Relaxed structures from a DFT study of the reaction F* + H* → HF(g) (recombinative desorption) at an adatom and the nearest rest atom (Si-F and Si-H) on otherwise clean Si(111)-2×2 with adatoms

They can include metastable forms and reference structures, such as a clean host or a free molecule. Learned potentials proposed many of the starting structures, and made any amorphous part.

A slab (FH13Si99), relaxed in r2SCAN+rVV10 with the first 36 atoms held:
113
Lattice="13.3149 0 0 6.6575 11.5311 0 0 0 27.5" pbc="T T F"
H 0 0 6
H 6.657 0 6
H 3.329 1.922 6
H 9.986 1.922 6
H 6.658 3.844 6
H 13.315 3.844 6
H 3.329 5.766 6
H 9.986 5.766 6
H 6.657 7.687 6
H 13.315 7.687 6
H 9.986 9.609 6
H 16.644 9.609 6
Si 0 0 7.49
Si 6.657 0 7.49
Si 3.329 1.922 7.49
Si 9.986 1.922 7.49
Si 6.658 3.844 7.49
Si 13.315 3.844 7.49
Si 3.329 5.766 7.49
Si 9.986 5.766 7.49
Si 6.657 7.687 7.49
Si 13.315 7.687 7.49
Si 9.986 9.609 7.49
Si 16.644 9.609 7.49
Si 2.219 0 8.275
Si 8.877 0 8.275
Si 5.548 1.922 8.275
Si 12.205 1.922 8.275
Si 2.219 3.844 8.275
Si 8.877 3.844 8.275
Si 5.548 5.766 8.275
Si 12.205 5.766 8.275
Si 8.877 7.687 8.275
Si 15.534 7.687 8.275
Si 5.548 9.609 8.275
Si 12.205 9.609 8.275
Si 2.214 0.006 10.639
Si 5.545 1.922 10.585
Si 12.208 1.922 10.636
Si 8.876 3.85 10.636
Si 15.528 3.838 10.639
Si 5.555 5.768 10.639
Si 12.207 5.768 10.585
Si 8.874 7.683 10.639
Si 15.531 7.692 10.639
Si 5.549 9.607 10.586
Si 12.213 9.607 10.639
Si 15.533 11.525 10.636
Si 4.45 0.019 11.393
Si 7.737 1.922 11.384
Si 4.45 3.824 11.392
Si 11.113 3.873 11.392
Si 14.399 5.766 11.401
Si 4.45 7.709 11.4
Si 11.108 7.666 11.4
Si 7.742 9.609 11.4
Si 17.771 11.502 11.392
Si 14.42 1.922 11.458
Si 7.769 5.765 11.458
Si 14.427 9.609 11.458
Si 4.478 0.056 13.748
Si 7.711 1.922 13.726
Si 4.479 3.787 13.747
Si 11.131 3.905 13.736
Si 17.788 11.47 13.736
Si 14.404 1.922 13.834
Si 7.776 5.775 13.835
Si 14.343 5.759 13.757
Si 11.131 7.614 13.756
Si 17.788 7.761 13.757
Si 7.686 9.617 13.757
Si 14.434 9.601 13.835
Si 9.994 1.922 14.183
Si 16.64 5.771 14.18
Si 9.983 9.603 14.18
Si 3.312 1.922 14.616
Si 6.674 3.85 14.631
Si 13.331 11.525 14.631
Si 13.308 0.008 14.675
Si 13.308 3.836 14.674
Si 9.983 5.756 14.672
Si 6.66 7.682 14.662
Si 13.318 7.693 14.662
Si 16.64 9.619 14.673
Si 9.989 1.925 16.417
Si 16.629 5.781 16.457
Si 9.973 9.602 16.458
Si 6.684 0.019 17.029
Si 3.338 1.924 17.01
Si 6.682 3.827 17.028
Si 13.202 3.945 17.081
Si 10.126 5.743 17.078
Si 13.24 7.55 17.068
Si 6.583 7.828 17.068
Si 16.783 9.637 17.078
Si 19.858 11.432 17.081
Si 15.55 3.971 17.59
Si 5.424 5.79 17.588
Si 15.587 7.614 17.578
Si 8.93 7.765 17.578
Si 12.081 9.588 17.589
Si 8.891 11.408 17.591
Si 9.005 0.162 17.656
Si 12.013 1.923 17.653
Si 9.004 3.686 17.656
Si 5.548 1.923 17.77
Si 12.2 5.763 18.186
Si 18.857 9.613 18.187
Si 16.634 5.781 18.869
Si 9.975 9.596 18.869
Si 9.994 1.924 19.042
H 5.533 1.923 19.264
F 9.974 1.924 20.642
